DFT results

Task: estimate the r2SCAN result for Al2NP (No. 156) (+1% (0001) biaxial strain) (remark: without LO-TO splitting).
Answer: ω_max(Γ) 753 cm-1

Q: What does SevenNet-0 (machine-learned potential) give for HfTi3Ga2N2 (No. 156) (remark: without LO-TO splitting)?
A: The ω_max(Γ) is 546 cm-1.

Task: estimate the PBEsol result for Li2RaSiS4 (I-42m) (remark: without LO-TO splitting).
Answer: ω_max(Γ) 502 cm-1

Q: What does PBEsol give for Ti6PtAs2 (No. 189) (remark: without LO-TO splitting)?
A: The ω_max(Γ) is 324 cm-1.

Q: What does PBEsol give for MgCu2VTe4 (No. 121) (with the lattice vectors of MgCu2SnTe4) (remark: without LO-TO splitting)?
A: The ω_max(Γ) is 263 cm-1.

Q: What does HSE06 give for HfPt5 (No. 65) (remark: without LO-TO splitting)?
A: The ω_max(Γ) is 176 cm-1.

Task: estimate the PBEsol result for VTa2N3 (No. 155) (remark: without LO-TO splitting).
Answer: ω_max(Γ) 640 cm-1

Q: What does PBEsol give for CsMgP (No. 129) (remark: without LO-TO splitting)?
A: The ω_max(Γ) is 329 cm-1.

Task: estimate the LDA result for CsKRb2Mg4Bi4 (No. 107) (remark: without LO-TO splitting).
Answer: ω_max(Γ) 257 cm-1

Task: estimate the r2SCAN+rVV10 result for SnTiS2Se2 (No. 156) (pressure: 2 GPa) (remark: without LO-TO splitting).
Answer: ω_max(Γ) 359 cm-1

Task: estimate the r2SCAN result for Zn5CdTe6 (No. 157) (remark: without LO-TO splitting).
Answer: ω_max(Γ) 182 cm-1

Q: What does r2SCAN+rVV10 give for Sc2Se2Te (R-3m) (remark: without LO-TO splitting)?
A: The ω_max(Γ) is 276 cm-1.

Q: What does r2SCAN give for RuSn2 (No. 140) (+1.6% (100) biaxial strain) (remark: without LO-TO splitting)?
A: The ω_max(Γ) is 216 cm-1.

Experiment gives unstrained Si (Fd-3m) a highest zone-centre phonon of 520 cm⁻¹ (Raman scattering).
Q: What does spline MEAM (force field) give for open-framework Si (Si24) (Cmcm) (+0.8% uniaxial strain along [010]) (remark: without LO-TO splitting)?
A: The ω_max(Γ) is 564 cm-1.

Q: What does PBEsol give for Ti3Ag (No. 223) (-3% (001) biaxial strain) (remark: without LO-TO splitting)?
A: The ω_max(Γ) is 318 cm-1.

Q: What does r2SCAN+D3(BJ) give for RaGa2H6 (R3m) (remark: without LO-TO splitting)?
A: The ω_max(Γ) is 1829 cm-1.

Task: estimate the LDA result for Hg2Br3I (No. 8) (pressure: 0.5 GPa) (remark: doubtful: it relaxed to a cell whose proportions differ from the given one's by over 8%; without LO-TO splitting).
Answer: ω_max(Γ) 148 cm-1

Q: What does PET-OMat-S (machine-learned potential) give for Al3TiRh4 (No. 123) (with the lattice vectors of Mg3TiRh4) (remark: without LO-TO splitting)?
A: The ω_max(Γ) is 311 cm-1.

Q: What does PBEsol give for Ta2RhRu (P4/mmm) (remark: without LO-TO splitting)?
A: The ω_max(Γ) is 166 cm-1.

Task: estimate the PET-MAD-S 1.6 (machine-learned potential) result for Ge4SSeTe2 (No. 160) (remark: without LO-TO splitting).
Answer: ω_max(Γ) 243 cm-1

Q: What does HSE06 give for ZrGe2CuN (No. 123) (remark: without LO-TO splitting)?
A: The ω_max(Γ) is 589 cm-1.

Q: What does r2SCAN give for CoAlSb (F-43m) (remark: without LO-TO splitting)?
A: The ω_max(Γ) is 265 cm-1.

Q: What does r2SCAN give for LiZn2AlS4 (No. 121) (remark: without LO-TO splitting)?
A: The ω_max(Γ) is 438 cm-1.

Task: estimate the PBEsol result for Cd5Se3Te2 (No. 160) (ε_[0001] = +0.75%, uniaxial) (remark: without LO-TO splitting).
Answer: ω_max(Γ) 189 cm-1